Computed values

Calculations on the Mössbauer signal from 193Ir nuclei in Ca8IrPd2 (space group C2/m, monoclinic) with r²SCAN yield a nuclear quadrupole splitting of Ir of -1.40 mm/s, an EFG Vzz (Ir) of -8.90 ×10²¹ V/m² and an Ir-site field-gradient asymmetry parameter of 0.34.